Simulation summary

Calculations on the GaH⁻ + I dissociation channel of isolated GaHI⁻ with ωB97M-V//ωB97X-D3(BJ) (remark: not checked against measurements) yield an energy change on dissociation at 0 K of 3.75 eV.
With ωB97M-V//ωB97X-D3(BJ), we obtain for the gas-phase dissociation AlCl3(NMe3)⁺ (in loosely held pieces) → AlCl2(NMe3)⁺ + Cl (remark: not checked against measurements) an energy change on dissociation at 0 K of 1.87 eV.
With ωB97M-V//ωB97X-D3(BJ), we obtain for the gas-phase dissociation CF3CF2CH3⁺ → C2F5 + CH3⁺ (parent molecule: 1,1,1,2,2-pentafluoropropane) (remark: not checked against measurements) an energy change on dissociation at 0 K of 2.61 eV.
Calculations on formation of the Cl⁺ fragment ion from gaseous AlCl3⁺ by neutral loss of AlCl2 with ωB97M-V//ωB97X-D3(BJ) (remark: not checked against measurements) yield an energy change on dissociation at 0 K of 6.61 eV.
Calculations on gas-phase bond cleavage in WH2Cl3⁻ yielding WH2Cl2 + Cl⁻ with ωB97M-V//ωB97X-D3(BJ) (remark: not checked against measurements) yield an energy change on dissociation at 0 K of 2.28 eV.
Calculations on formation of the H⁺ fragment ion from gaseous CoH(CO)4⁺ by neutral loss of Co(CO)4 with ωB97M-V//ωB97X-D3(BJ) (remark: not checked against measurements; the double hybrid and the other functionals disagree; far from the other functionals) yield an energy change on dissociation at 0 K of 8.29 eV.
With ωB97M-V//ωB97X-D3(BJ), we obtain for gas-phase fragmentation of the Mo(CF3)F5⁻ anion to MoF5⁻ and neutral CF3 (remark: not checked against measurements) an energy change on dissociation at 0 K of 1.91 eV.
Calculations on the gas-phase dissociation ZrCl2(OiPr)⁺ → ZrCl2 + OiPr⁺ (rearranged) with ωB97M-V//ωB97X-D3(BJ) (remark: not checked against measurements) yield an energy change on dissociation at 0 K of 3.89 eV.
With ωB97M-V//ωB97X-D3(BJ), we obtain for gas-phase bond cleavage in CrO2Cl⁻ yielding CrO2 + Cl⁻ (remark: not checked against measurements; the double hybrid and the other functionals disagree) an energy change on dissociation at 0 K of 3.51 eV.
Calculations on the gas-phase dissociation GeEt3Cl⁻ → GeEt3 + Cl⁻ with ωB97M-V//ωB97X-D3(BJ) (remark: not checked against measurements; the ion is at best metastable; a dipole-bound anion wouldn't show in this basis) yield an energy change on dissociation at 0 K of 0.64 eV.
With ωB97M-V//ωB97X-D3(BJ), we obtain for the gas-phase dissociation Cu(allyl)2⁻ (rearranged) → Cu(allyl)⁻ (rearranged) + allyl (remark: not checked against measurements) an energy change on dissociation at 0 K of 2.78 eV.
With ωB97M-V//ωB97X-D3(BJ), we obtain for the gas-phase dissociation SnCl2(OMe2)⁺ → SnCl(OMe2)⁺ + Cl (remark: not checked against measurements) an energy change on dissociation at 0 K of 1.44 eV.
With ωB97M-V//ωB97X-D3(BJ), we obtain for the reaction IrH(CO)4⁺(g) → IrH(CO)3(g) + CO⁺(g) (remark: not checked against measurements) an energy change on dissociation at 0 K of 7.26 eV.
Calculations on gas-phase bond cleavage in IrCl2(OH)⁻ yielding IrCl(OH) + Cl⁻ with ωB97M-V//ωB97X-D3(BJ) (remark: not checked against measurements) yield an energy change on dissociation at 0 K of 2.09 eV.
With ωB97M-V//ωB97X-D3(BJ), we obtain for O⁻ formation from gas-phase BeO⁻ by Be atom loss (remark: not checked against measurements) an energy change on dissociation at 0 K of 5.05 eV.
With ωB97M-V//ωB97X-D3(BJ), we obtain for the dissociation of gas-phase GeH2I⁺ into GeHI⁺ and H (remark: not checked against measurements) an energy change on dissociation at 0 K of 3.14 eV.